DFT results

formula & method & smallest bond length between Co of the adsorbate and Al of the surface [Å] & shortest adsorbate-surface Co-Co bond length [Å] & smallest bond length between C of the adsorbate and Co of the surface [Å] & smallest bond length between C of the adsorbate and Al of the surface [Å] & smallest bond length between H of the adsorbate and Co of the surface [Å] & longest Co–C bond in the adsorbed species [Å] \\
\hline
Co(cyclo[CCHCHCHCH])(CO)2 adsorbed on Al/Co-terminated CoAl(110) & rev-vdW-DF2 & 2.28 & 2.50 & 1.85 & 2.35 & 1.66 & 2.29 \\